First-principles data

compound & symmetry & case & theory & remark & surface energy [J m-2] \\
\hline
(100)-oriented orthorhombic SrNbO3 surface & - & 8.5 Å thin film & DFT (PBEsol) & - & 1.40 \\
(001)-oriented MnSbTe surface & P2_1/c, #14 & 5.9 Å thin film & BEEF-vdW & doubtful: it includes the strain energy of another functional's geometry & 0.26 \\
(100)-oriented ScPd7Ga2 surface & I4/mmm, #139 & 8.0 Å thin film & r2SCAN meta-GGA & - & 1.61 \\
(001)-oriented NbWMo2C2 surface & P2_1, #4 & 18.2 Å thin film & optB88-vdW & doubtful: it includes the strain energy of another functional's geometry & 3.32 \\
(10-10)-oriented hexagonal lithium iodate surface & - & 4.7 Å thin film & vdW-DF-C09 & doubtful: it includes the strain energy of another functional's geometry & 0.67 \\
(11-20)-oriented KGdS2 surface & R-3m, #166 & 4.0 Å thin film & HSE06 hybrid DFT & doubtful: it includes the strain energy of another functional's geometry & 0.55 \\
(100)-oriented ZrV2B2 surface & I4/mmm, #139 & 5.1 Å thin film & mBEEF & doubtful: it includes the strain energy of another functional's geometry & 2.97 \\
(110)-oriented MnFeCoPd surface & P4mm, #99 & 7.7 Å thin film & DFT (PBEsol) & - & 2.19 \\
(111)-oriented Mg2RuH6 surface & Fm-3m, #225 & 11.4 Å thin film & r2SCAN meta-GGA & - & 0.54 \\
MnFe4Ni5 & P4/m & (110) surface, 7.8 Å film & DFT (PBEsol) & - & 2.93 \\
(101)-oriented EuRu2As2 surface & I4/mmm, #139 & 11.6 Å thin film & PET-OMat-S (machine-learned potential) & - & 1.51 \\
(110)-oriented tetragonal cerium dicarbide surface & - & 13.1 Å thin film & r2SCAN meta-GGA & - & 0.83 \\
(001)-oriented orthorhombic CsO4I surface & - & 21.6 Å thin film & PET-OMat-S (machine-learned potential) & - & 0.08 \\
(100)-oriented LaPd5Al2 surface & I4/mmm, #139 & 6.2 Å thin film & DFT (PBEsol) & - & 1.51 \\
MgScAu2 & Fm-3m & (110) surface, 7.0 Å film & r²SCAN+SOC & doubtful: it includes the strain energy of another functional's geometry & 1.12 \\
tin dioxide (SnO2) & Fd-3m, #227 & (001) face, 9.0 Å thin film & DFT-LDA & - & 1.09 \\
SnAu & Pm-3m & (110) surface, 14.8 Å film & r2SCAN meta-GGA & - & 0.39 \\
(100)-oriented Rb2CaCl2I2 surface & I4/mmm, #139 & 13.3 Å thin film & HSEsol & doubtful: it includes the strain energy of another functional's geometry & 0.20 \\
(11-20)-oriented Co2NiAl3 surface & P3m1, #156 & 8.1 Å thin film & DFT (PBEsol) & - & 1.80 \\
VAl12 & Im-3 & (001) surface, 7.5 Å film & DFT (PBEsol) & - & 1.23 \\
(001)-oriented HoCoGe2 surface & Cmcm, #63 & 4.1 Å thin film & N12 & doubtful: it includes the strain energy of another functional's geometry & 1.22 \\
(100)-oriented K2CuVS4 surface & Fddd, #70 & 4.0 Å thin film & SevenNet-l3i5 (machine-learned potential) & - & 0.76 \\
(110)-oriented Mg2La3In surface & P4/mmm, #123 & 13.8 Å thin film & r2SCAN meta-GGA & - & 0.79 \\
(11-20)-oriented Ba2TlPCl2 surface & P-6m2, #187 & 8.9 Å thin film & PET-OMAD-S (machine-learned potential) & - & 0.33 \\
(100)-oriented MgZnS2 surface & Pmn2_1, #31 & 11.7 Å thin film & PET-OMAD-S (machine-learned potential) & - & 0.48 \\
Ni2InGa2 & P-3m1 & (0001) surface, 9.7 Å film & HSE06 hybrid DFT & doubtful: it includes the strain energy of another functional's geometry & 1.47 \\
(100)-oriented ZrMoGe surface & Pnma, #62 & 3.5 Å thin film & r2SCAN meta-GGA & - & 2.50 \\
(010)-oriented BaCu2Te2 surface & Pnma, #62 & 4.4 Å thin film & DFT (PBEsol) & - & 0.44 \\
(001)-oriented BaCuAs surface & P2_13, #198 & 16.5 Å thin film & r2SCAN meta-GGA & - & 0.64 \\
LaPdHg & P-62m & (10-10) surface, 13.4 Å film & PET-OMAD-S (machine-learned potential) & - & 1.01 \\
(11-20)-oriented TaWN surface & P3m1, #156 & 6.1 Å thin film & vdW-DF & doubtful: it includes the strain energy of another functional's geometry & 2.04 \\
(100)-oriented CaMgSb surface & I4/mmm, #139 & 6.6 Å thin film & HSE06 hybrid DFT & doubtful: it includes the strain energy of another functional's geometry & 0.86 \\